Calculated properties

CrB-type CaSi (space group Cmcm) by DFT-PBEsol → electron-phonon interaction constant lambda 0.257, electron MFP at room temperature 8.559 nm
cubic Laves phase Mg₂La by DFT-r2SCAN → electron-phonon interaction constant lambda 0.530, electron MFP at room temperature 3.779 nm
CsCl-type MgY by DFT-r2SCAN → electron-phonon interaction constant lambda 0.388, electron MFP at room temperature 4.066 nm
CsCl-type ruthenium monosilicide (space group Pm3̄m) by DFT-r2SCAN → electron-phonon interaction constant lambda 0.157, electron MFP at room temperature 41.81 nm
L12 Ni₃Ge, P = 8 GPa by DFT-PBEsol (remark: doubtful) → electron-phonon interaction constant lambda 0.096, electron MFP at room temperature 12.54 nm
fcc Ca (space group Fm-3m), at 1 GPa by DFT-PBEsol → electron-phonon interaction constant lambda 0.165, electron MFP at room temperature 14.14 nm
rock-salt HfN (space group Fm-3m), at 10 GPa by DFT-PBEsol → electron-phonon interaction constant lambda 0.673, electron MFP at room temperature 6.812 nm
hexagonal WAlC₂ (space group P6̄m2) by DFT-PBEsol (remark: doubtful) → electron-phonon interaction constant lambda 0.331
orthorhombic TiAl (titanium monoaluminide) (space group Pnma) by DFT-PBEsol → electron-phonon interaction constant lambda 0.361, electron MFP at room temperature 5.736 nm
face-centered cubic elemental potassium by DFT-PBEsol → electron-phonon interaction constant lambda 0.112, electron MFP at room temperature 42.50 nm [expt.: K (Im-3m): electron–phonon coupling constant = 0.13 (empirical, from tunnelling, Tc and specific heat)]
CsCl-type ZnY by DFT-PBEsol → electron-phonon interaction constant lambda 0.780, electron MFP at room temperature 1.962 nm
B1 titanium(IV) carbide by DFT-PBEsol → electron-phonon interaction constant lambda 0.195, electron MFP at room temperature 22.18 nm
Al (space group Fm-3m), at 12 GPa by DFT-r2SCAN → electron-phonon interaction constant lambda 0.259, electron MFP at room temperature 44.32 nm [expt.: Al (Fm-3m) at ambient pressure: electron–phonon coupling constant = 0.4 (approximate)]
L12 MgAg₃ (space group Pm3̄m) by DFT-PBEsol → electron-phonon interaction constant lambda 0.180, electron MFP at room temperature 29.08 nm
hexagonal Be (beryllium) (space group P6₃/mmc), (101̄0) plane strained biaxially by +1.5%, remaining dimensions unchanged by DFT-PBEsol → electron-phonon interaction constant lambda 0.173, electron MFP at room temperature 56.58 nm [expt.: unstrained Be (P63/mmc): electron–phonon coupling constant = 0.23 (by McMillan's formula, from Tc and Debye temperature, mu* = 0.1)]
AlB2-type zirconium boride, (101̄0) plane strained biaxially by +1% by DFT-PBEsol → electron-phonon interaction constant lambda 0.118, electron MFP at room temperature 47.81 nm
NiAs-type vanadium monophosphide by DFT-r2SCAN (remark: doubtful) → electron-phonon interaction constant lambda 0.273
AlB2-type magnesium diboride (space group P6/mmm), uniaxial strain ∥ [112̄0]: -1.5% by DFT-PBEsol (remark: doubtful) → electron-phonon interaction constant lambda 0.590 [expt.: unstrained MgB2 (P6/mmm): electron–phonon coupling constant = 0.9 (by McMillan's formula, from measured Tc and average phonon energy, mu* = 0.1 assumed)]
CrB-type vanadium monoboride (space group Cmcm) by DFT-PBEsol → electron-phonon interaction constant lambda 0.186, electron MFP at room temperature 15.37 nm
face-centered tetragonal indium metal, [001]–[100] shear strain: +3% by DFT-PBEsol (remark: doubtful) → electron-phonon interaction constant lambda 0.928, electron MFP at room temperature 9.502 nm [expt.: unstrained In (I4/mmm): electron–phonon coupling constant = 0.8 (recommended thermodynamic lambda)]
cubic CdSr (space group Pm3̄m) by DFT-PBEsol → electron-phonon interaction constant lambda 0.346, electron MFP at room temperature 7.901 nm
cubic CuW₃ (space group Pm3̄m) by DFT-PBEsol → electron-phonon interaction constant lambda 0.451, electron MFP at room temperature 7.409 nm
cubic Au (gold) (space group Fm3̄m) by DFT-PBEsol → electron-phonon interaction constant lambda 0.164, electron MFP at room temperature 36.36 nm [expt.: electron–phonon coupling constant = 0.13 (femtosecond pump-probe reflectivity)]
hexagonal tantalum diboride, ε = -3.6% along [112̄0], all other strain components zero by DFT-PBEsol → electron-phonon interaction constant lambda 0.782, electron MFP at room temperature 7.468 nm
L12 Pt3Lu (space group Pm-3m) by DFT-r2SCAN → electron-phonon interaction constant lambda 0.328, electron MFP at room temperature 9.999 nm
face-centered cubic palladium by DFT-r2SCAN → electron-phonon interaction constant lambda 0.394, electron MFP at room temperature 7.821 nm